Calculations on Sc3Zr2N5 (scandium zirconium nitride) in C2/m (along: 2 0 3) with DFT (r2SCAN) yield an ideal tensile strength of 26.4 GPa and a tensile strain at maximum stress of 14 %.